Simulation summary

PET-MAD-S 1.6 (machine-learned potential) gives a (100)-oriented surface of Al6CuRu2 (space group C2/m, monoclinic) (thickness t = 8.4 Å) a surface energy σ of 1.56 J/m^2.